Hf2BCl2 [No. 164]
functional: HSE06+D3
calculated energy gap: 0.00 eV